First-principles data

optB88-vdW//rev-vdW-DF2 predicts that CHCC* → CCC* + H* on the Al-terminated D0₂₃ ZrAl₃(110) surface (remark: the same calculation in rev-vdW-DF2 missed its lab check) has an activation energy from the adsorbed reactant of 1.08 eV. RPBE//rev-vdW-DF2 gives OH on the (211) surface of iridium precovered with 1.8 CH₂CHCH₂ species per nm² (1.09 nm² cell) (remark: the same calculation in rev-vdW-DF2 missed its lab check on clean surfaces) a reaction energy of formation from gaseous H₂O and gaseous H₂ of -0.14 eV and an E_ads − E_ads(clean surface), positive if weaker of 0.15 eV. LAK on r2SCAN geometries predicts that a Zn atom (bonded to 4 O at 1.91 to 1.97 Å) in amorphous In-Ga-Zn oxide (In:Ga:Zn = 5:1:6) (defect-free, quenched sample 5) (remark: such values missed their lab check; a learned potential made the glass) has a ⁶⁷Zn quadrupolar coupling constant C_Q of 13.3 MHz. HSE06 predicts that a complex of Hf-site Sc and a H interstitial defect in m-HfO₂ (charge +1, spin 1/2, about C1 symmetry, nucleus: O with 2 Hf at 2.15 to 2.19 Å and 1 Sc at 2.27 Å, with the most spin) has a N_p↑ − N_p↓ in the atom's PAW sphere of 0.645 electrons. ωB97M-V/SMD//B3LYP-D4 with no outer waters gives the aqueous equilibrium [Hf(OH)2(H2O)6]²⁺ + C2H4O3 ⇌ [Hf(C2H2O3)(H2O)6]²⁺ + 2 H2O (ligand, in any protonation state: glycolate) (remark: not checked against measurements, and ωB97M-V/SMD's mean absolute error on binding constants is 9.3 log units) a log_10 K (25 °C) of 6.3 and a standard Gibbs free energy of reaction at 25 °C of -35.9 kJ mol⁻¹. LAK on r2SCAN geometries gives an In atom (bonded to 5 O; 4.00 Å from the defect) at an O vacancy (charge +2; the missing O was bonded to 3 In; nearest metals In at 1.9 Å, In at 2.0 Å, In at 2.2 Å, In at 3.7 Å and In at 3.9 Å) in amorphous InZnO_x (In/Zn = 5/1) (remark: such values missed their lab check, which had only other elements; a learned potential made the glass) an indium-115 quadrupolar coupling C_Q of 220 MHz. PBEsol ΔSCF on r2SCAN+rVV10 geometries gives a surface Si atom (bonded to H and 2 Si, and to Br of the adsorbate; 1.6 Å below the adsorbate-free surface's top heavy atom) beside reacted Br2 (split into 2 × Br (on Si)) on (2×1)-reconstructed Si(100) surface with one Si–OH and one Si–H per dimer, all Si–OH on the same side of the row (coverage 0.85 per nm²) (remark: its lab check passed, but had no case like this; the surface is metastable, as it has a lower form; other products may be lower) a Si 2p3/2 core ionization energy (relative to the vacuum level of the surface with no adsorbate, calibrated using one experimental peak) of 104.68 eV and a ΔBE(Si 2p3/2) vs. the substrate peak of 0.97 eV. LAK on r2SCAN geometries gives an O atom (bonded to 3 Ga at 1.85 to 1.90 Å) (the 2nd highest in coupling of 3 such) in amorphous InGaO_x (In/Ga = 1/5) (defect-free, quenched sample 7) (remark: such values missed their lab check; a learned potential made the glass) a ¹⁷O NMR quadrupolar coupling parameter C_Q of 5.44 MHz. r2SCAN with HSE06 band edges gives Al-site Ce in ordered In₀.₅Al₀.₅P [#115] (remark: such peaks were too low in GaN; not checked against measurements) a photoluminescence peak energy for radiative recombination of a conduction-band electron with the defect in charge state +1 of 1.67 eV. rev-vdW-DF2 gives bond cleavage in adsorbed MoOI₃ yielding MoI₃* + O* on the Mo/Si termination of tetragonal MoSi₂(110) (remark: this method puts whole depositions too far uphill) a surface reaction energy ΔE, each adsorbate in its own cell of 0.30 eV. r2SCAN ΔSCF on r2SCAN+rVV10 geometries predicts that a C atom (bonded to 2 H, N and C) of intact adsorbed EtNH2 on clean (110) surface of NiAl (coverage 1.08 per nm²) (remark: not checked against measurements) has an initial-state part of the C 1s shift (relative to C bonded to 2 H, N and C in gaseous EtNH2, after adding the adsorbate-free surface's work function) of 1.81 eV. PBEsol on r2SCAN geometries predicts that F on O's site (1.8 Å into the amorphous HfO2 from the electrode's outer plane; nearest its centre are F at 0.0 Å, Al at 1.9 Å and Hf at 2.3 Å) in a stack of amorphous HfO2 between Ti3AlC(001) electrodes (remark: atoms' shifts narrowly missed their lab check; one small model of the interface; the stack's own moments are left out) has a defect-induced initial-state O 1s binding-energy shift for one atom 3.2 Å from the defect center (lower-valued of 2 site types at that distance) of 0.06 eV, a defect-induced initial-state O 1s binding-energy shift for one atom 3.2 Å from the defect center (higher-valued of 2 site types at that distance) of 0.21 eV, an initial-state Ti 2p XPS shift produced by the defect at a single atomic site 3.2 Å from its center of -0.15 eV, an initial-state O 1s XPS shift produced by the defect at a single atomic site 3.3 Å from its center of 0.01 eV, an initial-state O 1s XPS shift produced by the defect at a single atomic site 3.4 Å from its center of 0.03 eV and an initial-state Ti 2p XPS shift produced by the defect at a single atomic site 3.5 Å from its center of 0.03 eV. rev-vdW-DF2 gives an ordered monolayer of the carboxylic acid C7H6O2 (R-COOH → RCOO* + H*, R = phenyl, H* on a surface anion) on bare tetragonal SrTiO3(001), TiO2-ended (2.2 molecules per nm², 2 per cell) (remark: this kind of calculation missed its lab check; such changes were mostly too negative) a work function change upon coating (vacuum level shift, no band bending) of -1.18 eV. r2SCAN + a Boltzmann size-effect model predicts that Co₂MoB₄ [#71] ((101) top surface, current in that plane and perpendicular to [010], single crystal with fully diffuse surfaces) (remark: not checked against measurements; its bulk resistivity comes from a calculation that missed its lab check) has a ρ(295 K) of a square wire, w = h = 5 nm of 65.1 uOhm cm, a ρ(295 K) of a square wire, w = h = 10 nm of 40.0 uOhm cm and a ρ(295 K) of a square wire, w = h = 20 nm of 27.2 uOhm cm. LAK ΔSCF on r2SCAN geometries gives an O atom (neighbours In at 2.15 Å (which has 5 O), In at 2.16 Å (6 O), In at 2.16 Å (6 O), In at 2.33 Å (6 O); 2.38 Å from the defect) at interstitial H (charge -1; as H on metal; nearest metals In at 1.7 Å, In at 2.2 Å, In at 2.6 Å, In at 2.8 Å and In at 2.9 Å) in amorphous In2O3 (remark: not checked against measurements; a learned potential made the glass; usually not the lowest form at this charge; without the cell's charged background, about 0.2 eV higher per unit of positive charge) an O 1s XPS binding energy shift vs. the mean over O atoms in the defect-free film of -0.34 eV. RPBE//rev-vdW-DF2 predicts that NH₃* → NH₂* + H* on Rh(111) at a MeCp precoverage of 1.9 nm⁻² (1.57 nm² cell) (remark: the clean surface's cell may differ in width) has a transition-state destabilization relative to the clean surface, both energies referenced to the gas (positive = less stable) of 0.10 eV. binary-encounter-Bethe (BEB) theory on G0W0 levels//ωB97X-D3(BJ) predicts that gaseous V(vinyl)4 (name: tetravinylvanadium) (remark: not checked against measurements) has a total electron ionization cross section at 70 eV of 26.4 Å², a total electron ionization cross section at 100 eV of 25.5 Å², a total electron ionization cross section at 200 eV of 20.1 Å², a total electron ionization cross section at 500 eV of 11.8 Å² and a total electron ionization cross section at 1000 eV of 7.12 Å². RPBE predicts that interfacial Ag in the Mo(110)/Si₃N₄(0001) coincidence interface (beta polymorph of Si₃N₄) (one solute atom per 1.05 nm², matched at 15:2 surface cells, rotated by 19.5°, Si3N4 strained by 3.6% and 1.5%) (remark: not checked against measurements; an idealized interface, with no sites tried inside the Si3N4) has an impurity segregation energy from substitutional solution in bulk molybdenum, energetically most favourable site (negative if bound) of -1.28 eV. DD-PBE0 gives amorphous indium zinc oxide (2:1 In:Zn) with one O replaced by F (at an O site originally bonded to In at 2.04 Å, In at 2.05 Å, In at 2.11 Å) (remark: a learned potential made the glass; not checked against measurements; one site in one model) a Fermi level, counted upwards from the conduction band minimum, at which the ion takes two electrons and parts into a neutral O vacancy and a distant ion (charge +1) of 0.14 eV. r2SCAN on HSE06 geometries predicts that a complex of Ga-site Ca and Ga-site Cd in GaN (charge -1, spin 1/2, about Cs symmetry, nucleus: N with 2 Ga at 1.90 Å, 1 Cd at 2.18 Å and 1 Ca at 2.24 Å, with the most spin) has a ¹⁴N nuclear quadrupole coupling constant of 3.61 MHz and a Voronoi spin population of the atom of 0.656 electrons. r2SCAN+rVV10 on r2SCAN geometries gives interstitial Zr in amorphous Si₃N₄ (Fermi level at mid-gap) (remark: not checked against measurements; a learned potential made the glass; no lower charge was tried; the guest binds to a flaw of the glass in some cells) a most stable charge state of 0.00 e. CCSD(T)//ωB97X-D3(BJ) predicts that the gas-phase ion-pair formation e⁻ + CuCp(OH) → CuCp⁺ + OH⁻ + e⁻ (remark: not checked against measurements) has a thermochemical reaction threshold ΔE(0 K) of 8.70 eV. ωB97X-D3(BJ) gives the gas-phase protolysis TaI5 + CH3CH(CH3)OH → Ta(CH3CH(CH3)O)I4 + HI a Δ_rS(298 K, 1 bar) of -21.5 J/(mol K) and a zero-point vibrational energy contribution to the heat of reaction of -11.9 kJ mol⁻¹. ωB97M-V/SMD//B3LYP-D4 gives transition state 4 for F⁻-mediated Si-N bond scission in Si(OH)₃-N(CH₃)SiH₃, a cluster model of SiCN, in aqueous solution (3 further explicit waters, etchant at 1 mol/L, associative path; at this point: Si-N breaks) a Si(central)–N(leaving) Wiberg index of 0.20, a central Si atomic charge (IAO) of 1.88 e and an IAO charge on the leaving N of -0.81 e.